According to HISS, a near-interface O vacancy in the nitrided SiO2/4H-SiC system on the polar (0001) and (000-1) faces (0.6 Å into the amorphous SiO2 from interface 2, the C face, (000-1), of 4H-SiC against nitrided SiO2, total charge 0, reaction: Si-C + H2O → Si-OH + H-C) (remark: one path at one site in one model; an end point may not be fully relaxed; may include a change elsewhere in the stack; the path dips below its start; not checked against measurements) has a ΔE‡ (forward) of 0.59 eV and an energy change of the reaction (products minus reactants) of -1.62 eV. According to HISS, a Si dangling bond backed by two O and one Si near the SiO2/Si(110) interface (1.4 Å into the amorphous SiO2 from interface 1, total charge 0, reaction: Si-Cl + H2O → Si-OH + HCl) (remark: one path at one site in one model; a higher saddle may be missing; not checked against measurements) has a ΔE‡ (forward) of 1.21 eV and an energy of the transition state relative to the final state of 1.22 eV. According to HSE06, a regular Si-O bond near the interface of orthorhombic HfO2(100) on amorphous SiO2 (0.6 Å into the amorphous SiO2 from interface 1, total charge 0, reaction: Si-O + H2 → Si-H + H-O) (remark: one path at one site in one model; may include a change elsewhere in the stack; not checked against measurements) has a ΔE‡ (forward) of 2.80 eV, an energy of the transition state relative to the final state of 0.63 eV and an energy change of the reaction (products minus reactants) of 2.17 eV. According to r2SCAN+rVV10, a Ge dangling bond backed by two O and one Ge near the GeO2/Ge(001) interface (model 2) (1.1 Å into the amorphous GeO2 from interface 1, total charge 0, reaction: Ge• + HCl → Ge-Cl + H) (remark: one path at one site in one model; the released atom ends up bonded, not free; may include a change elsewhere in the stack; the start is hardly a minimum; not checked against measurements) has a ΔE‡ (forward) of 0.01 eV. According to r2SCAN, a Ge dangling bond backed by two Si and one Ge near the interface of SiO2 on relaxed Si0.25Ge0.75(001) (1.4 Å into the Si0.25Ge0.75 from interface 1, total charge 0, reaction: Ge• + HCl → Ge-Cl + H) (remark: one path at one site in one model; the released atom ends up bonded, not free; not checked against measurements) has a ΔE‡ (forward) of 0.89 eV, an energy of the transition state relative to the final state of 1.08 eV and an energy change of the reaction (products minus reactants) of -0.19 eV. According to HISS, an N dangling bond (backed by three Ga) near the interface of Al2SiO5 on GaN(0001) (1.0 Å into the GaN from interface 2, the N face, (000-1), of GaN against Al2SiO5, total charge 0, reaction: N-H + H′2 → N-H′ + HH′) (remark: one path at one site in one model; not checked against measurements) has a ΔE‡ (forward) of 2.38 eV, an energy of the transition state relative to the final state of 2.38 eV and an energy change of the reaction (products minus reactants) of 0.00 eV.